DFT results

r2SCAN predicts that 211 MAX phase AlZr2C has a phonon-limited resistivity at 300 K along the most conductive direction (r2SCAN, with any spin-orbit correction) of 17.35 μΩ cm.
r2SCAN predicts that BaY2Se3 [P-3m1] has a phonon-limited resistivity at 300 K along the most conductive direction (r2SCAN, with any spin-orbit correction) of 33.83 μΩ cm.
r2SCAN predicts that GaMo2C MAX phase has a phonon-limited resistivity at 300 K along the most conductive direction (r2SCAN, with any spin-orbit correction) of 24.73 μΩ cm.
r2SCAN gives Sc2PS [R-3m] (spin-orbit: if heavy) a phonon-limited resistivity at 300 K along the most conductive direction (r2SCAN, with any spin-orbit correction) of 14.05 μΩ cm, a ratio of worst-direction to best-direction resistivity in r2SCAN, after any SOC correction of 1.19, a ρph(77 K) from Ziman's formula (r2SCAN, with any SOC correction) of 1.33 μΩ cm, a (1/ρ)(dρ/dT) of the phonon-limited resistivity at 300 K in r2SCAN with any SOC correction of 0.398 % per K, an electron Drude lifetime τD at T = 300 K from r2SCAN, with spin–orbit correction if any of 12.9 fs and a ħω_p (r²SCAN) of 5.06 eV.
r2SCAN predicts that PdAsS [P213, No. 198] has a phonon-limited resistivity at 300 K along the most conductive direction (r2SCAN, with any spin-orbit correction) of 51.54 μΩ cm.
r2SCAN predicts that CuNi2B [Cmcm, No. 63] (spin-orbit: if heavy) has a phonon-limited resistivity at 300 K along the most conductive direction (r2SCAN, with any spin-orbit correction) of 10.05 μΩ cm, a ratio of worst-direction to best-direction resistivity in r2SCAN, after any SOC correction of 1.20, a ρph(77 K) from Ziman's formula (r2SCAN, with any SOC correction) of 1.48 μΩ cm, a (1/ρ)(dρ/dT) of the phonon-limited resistivity at 300 K in r2SCAN with any SOC correction of 0.394 % per K, an electron Drude lifetime τD at T = 300 K from r2SCAN, with spin–orbit correction if any of 15.8 fs and a Drude plasma energy at the r2SCAN level, with any correction for the spin-orbit interaction of 5.31 eV.
r2SCAN predicts that Al2Ag10Ca [Fmmm, No. 69] has a phonon-limited resistivity at 300 K along the most conductive direction (r2SCAN, with any spin-orbit correction) of 10.11 μΩ cm.
r2SCAN gives CsCl-type RuSi [Pm-3m] a phonon-limited resistivity at 300 K along the most conductive direction (r2SCAN, with any spin-orbit correction) of 4.55 μΩ cm.